First-principles data

Crystal & Symmetry & Method & Result \\
\hline
La2ScAlO6 & P21/c & r²SCAN & hole eff. mass (8° from c) 1.2 m_e; hole effective mass along the b axis 2.2 m_e; hole mass 8° off the bc-plane normal 5.9 m_e \\
SrLaTeSe & R3m & r²SCAN+rVV10 & N(EF) 0.48 per eV per atom \\
Ba2HfSnO6 & Fm-3m & r²SCAN & bandgap pressure coefficient αP 82.1 meV/GPa; calculated volumetric deformation potential of the energy gap -13.6 eV; calculated derivative of the smallest direct gap with respect to ln V -13.6 eV; B 166 GPa \\
C30H24Cl2N8O2 & P-1 & r²SCAN+rVV10 & average volume per atom 10 Å^3/atom \\
Ho5Ni2Bi & I4/mcm & r²SCAN & interband part of Im ε(ω) at a photon energy of 0.5 eV 70; interband part of Im ε(ω) at a photon energy of 0.75 eV 46; interband part of Im ε(ω) at a photon energy of 1 eV 32; interband part of Im ε(ω) at a photon energy of 1.25 eV 26; interband part of Im ε(ω) at a photon energy of 1.5 eV 21; interband part of Im ε(ω) at a photon energy of 2 eV 17 \\
SmRh2Sn4 & Pnma & r²SCAN & formation enthalpy -0.7 eV atom⁻¹ \\
Ba3CaPt & Pm-3m & r²SCAN & real part of the dielectric function at 633 nm -6.4; imaginary dielectric function ε2(633 nm) 6.3 \\
NiPd2F8 & C2/m & r²SCAN+U & splitting between the top valence band and the next same-spin band 0.00 eV \\
FeSnF4 & P-1 & HSE & calculated band gap 3.0 eV \\
MgTi4Ru5 & P4/mmm & r²SCAN & shear modulus G 99.2 GPa; elastic modulus 254 GPa; Poisson ratio 0.28; density 8.23 g/cc; B 193 GPa; Ranganathan–Ostoja-Starzewski anisotropy index 0.33 \\
RhPd4Pt4 & I4/mmm & r²SCAN & N(EF) 1.19 per eV per atom \\
Zr5NbC6 & C2/m & r²SCAN & spectral reflectance R(λ) at 450 nm 41 %; spectral reflectance R(λ) at 550 nm 41 %; spectral reflectance R(λ) at 633 nm 42 %; spectral reflectance R(λ) at 650 nm 43 % \\